Simulation summary

ZnAl2O4 spinel in Fd-3m, +1% uniaxial strain along [110], other dimensions held by vdW-DF3-opt1 → calculated Eg 3.91 eV